{"compound": "monoclinic HfO₂", "space_group": "#14", "system": "Zr_Hf–N_O complex, charge 0, spin 1/2, on the O site with 3 Hf at a mean 2.08 Å, about C1 symmetry, nucleus: Hf with 6 O at 2.04 to 2.23 Å and 1 N at 2.10 Å, 2.1 Å from the atom with the most spin", "method": "HSE06 hybrid DFT", "remark": "this charge is never the stable one; the isotropic part lacks core polarization", "A_iso(¹⁷⁷Hf) [MHz]": -24.0, "axial part (A∥ − A_iso)/2 of the ¹⁷⁷Hf hyperfine tensor [MHz]": -0.86}
{"compound": "HfZrO4", "space_group": "Pc", "system": "Mg on Hf's site next to interstitial H, polar orthorhombic phase, Hf and Zr in alternate (001) planes, charge 0, spin 1/2, about C1 symmetry, nucleus: Hf with 7 O at 2.02 to 2.27 Å, 2.27 Å from the atom with the most spin", "method": "PBEsol on HSE06 geometries", "remark": "this charge is never the stable one; the isotropic part lacks core polarization", "A_iso(¹⁷⁷Hf) [MHz]": -12.6, "axial part (A∥ − A_iso)/2 of the ¹⁷⁷Hf hyperfine tensor [MHz]": -0.31}